Calculated properties

Crystal; Space group; Method; Result
orthorhombic ordered CuGa0.5Al0.5; Pmmn, No. 59; r2SCAN meta-GGA; formation energy -0.11 eV per atom
VMnIrZn; F-43m; r2SCAN meta-GGA; "imaginary part of the interband dielectric function at 0.5 eV 52; imaginary part of the interband dielectric function at 0.75 eV 47; imaginary part of the interband dielectric function at 1 eV 24; imaginary part of the interband dielectric function at 1.25 eV 14; imaginary part of the interband dielectric function at 1.5 eV 15; imaginary part of the interband dielectric function at 2 eV 16"
hexagonal Sn6SiO8; P6_3mc, No. 186; r2SCAN meta-GGA; "pressure derivative of the band gap -89.2 meV/GPa; calculated dE_g/d ln V 3.50 eV; calculated direct-gap volume deformation potential a_V 3.43 eV; K 39.3 GPa"
Al2Se3; Cc; r2SCAN meta-GGA; "pressure derivative of the band gap 76.9 meV/GPa; calculated dE_g/d ln V -2.46 eV; calculated direct-gap volume deformation potential a_V -2.23 eV; K 32.1 GPa"
monoclinic V6AuGa; C2/m, No. 12; r2SCAN meta-GGA; "Ga 4p orbital occupancy per atom 2.8; centroid of the occupied Ga 4p PDOS (E_F = 0) -3.47 eV"
BiF3; P63/mmc; r2SCAN meta-GGA; "electron effective mass for density of states calculations 9.0 mₑ; conduction-band effective DOS at room temperature 6.7e+20 per cm³; spacing of the two lowest CBs 0.00 eV; hole eff. mass 1.7 mₑ; valence band DOS mass 19 mₑ; effective density of states for holes at room temperature 2e+21 per cm³"
tetragonal YRh2Ge2; P4/nmm, No. 129; r2SCAN meta-GGA; "Ge 4p orbital occupancy per atom 2.8; centroid of the occupied Ge 4p PDOS (E_F = 0) -3.72 eV"
monoclinic AgCo2GaF8; C2/m, No. 12; r2SCAN+U shifted to the HSE06 gap; "optical absorption edge at 1 μm⁻¹ (direct transitions only) 3.94 eV; calculated onset energy in excess of the band gap E_g 0.42 eV; optical absorption edge at 10 μm⁻¹ (direct transitions only) 7.56 eV; direct optical absorption coefficient α at λ = 589 nm 0.00 per μm; ideal solar conversion efficiency of a 0.5 micron thick PV cell without phonon-assisted absorption 0.1 %"